Calculated properties

vdW-DF3-opt2 predicts that the (110) surface of LaNiGe2 in Pnma (9.0 Å film) has a density of electronic states g(E) within roughly 0.2 eV on either side of the Fermi level of 0.560 states/eV per atom.
SCAN+rVV10 gives the (100) face of PdSr2 in I4/mcm (14.9 Å thick) (remark: doubtful) a density of electronic states g(E) within roughly 0.2 eV on either side of the Fermi level of 0.419 states/eV per atom.
vdW-DF3-opt1 gives a (110) film of GaCuNiRh (roughly 8 Å in thickness, outermost Cu sites occupied by Au) (remark: doubtful) a density of electronic states g(E) within roughly 0.2 eV on either side of the Fermi level of 0.697 states/eV per atom.
r²SCAN-L gives the (100) face of ZrCo2Ge2 in I4/mmm (7.5 Å thick) a density of electronic states g(E) within roughly 0.2 eV on either side of the Fermi level of 1.090 states/eV per atom.
HSE gives the (100) face of Al2NiRhLa in P4/nmm (6.4 Å thick) (remark: doubtful) a density of electronic states g(E) within roughly 0.2 eV on either side of the Fermi level of 0.549 states/eV per atom.
r²SCAN+SOC gives Ti2HfGe2 in P4/mbm a density of electronic states g(E) within roughly 0.2 eV on either side of the Fermi level of 0.709 states/eV per atom.
GGA-PBEsol gives the (001) surface of V5Se2S2 in C2/m (19.3 Å film) a density of electronic states g(E) within roughly 0.2 eV on either side of the Fermi level of 0.837 states/eV per atom.
DFT-LDA gives the (110) surface of YHfIr2 in P4/mmm (4.5 Å film) a density of electronic states g(E) within roughly 0.2 eV on either side of the Fermi level of 0.568 states/eV per atom.
HSE12s gives the (10-11) surface of AlB2-type TiB2 in P6/mmm (8.1 Å film) a density of electronic states g(E) within roughly 0.2 eV on either side of the Fermi level of 0.150 states/eV per atom.
DFT-LDA gives Ir2Ti in Cmmm a density of electronic states g(E) within roughly 0.2 eV on either side of the Fermi level of 0.614 states/eV per atom.
GGA-PBEsol gives a (100) film of SnLa2Se5 (approximately 12 Å thick, indexed in the ordered unit cell, with S on the outermost Se sites) a density of electronic states g(E) within roughly 0.2 eV on either side of the Fermi level of 0.140 states/eV per atom.
r²SCAN+SOC gives BaAu2AgGa in I-4m2 a density of electronic states g(E) within roughly 0.2 eV on either side of the Fermi level of 0.396 states/eV per atom.